Computed values

r2SCAN gives Y3GaO6 in Cmc21 a fixed-lattice dE_CBM/dT at 300 K of -0.40 meV/K, a fixed-lattice zero-point renormalisation of the conduction band edge of -210 meV and a conduction band edge shift at 300 K (fixed lattice) of -273 meV.